Calculated properties

Al2Fe3B2 (space group P2/m)
functional: r2SCAN
compression modulus: 176 GPa

Rb2TaBr6 (space group Fm-3m)
functional: r2SCAN+rVV10
compression modulus: 18 GPa

Pb3Zn3WO6(PO4)2 (space group P321)
functional: r2SCAN
compression modulus: 85 GPa

NiSnTeO6 (space group P-31c)
functional: r2SCAN+U
compression modulus: 197 GPa

NiFeSrAs2 (space group I-4m2)
functional: r2SCAN
compression modulus: 69 GPa

Ni2Ti2GeSb (space group I-42d)
functional: r2SCAN
compression modulus: 148 GPa

VZnMg14O16 (space group P4/mmm)
functional: r2SCAN+U
compression modulus: 170 GPa

CuNi3 (space group R-3m)
functional: r2SCAN
compression modulus: 204 GPa

K2SnN6H12 (space group R-3)
functional: r2SCAN
compression modulus: 14 GPa

Al4InAu3Y2 (space group P-4m2)
functional: r2SCAN
compression modulus: 103 GPa

NiTh2B10 (space group Pbam)
functional: r2SCAN
compression modulus: 214 GPa

NbTi3B4 (space group Pm)
functional: r2SCAN
compression modulus: 229 GPa

Pt8As (space group I4/mmm)
functional: r2SCAN
compression modulus: 247 GPa

NpRb2Cl6 (space group Fm-3m)
functional: r2SCAN+rVV10
compression modulus: 17 GPa

Pd3AgZn (space group C2/m)
functional: r2SCAN
compression modulus: 152 GPa

Sb11S18 (space group P1)
functional: r2SCAN+rVV10
compression modulus: 18 GPa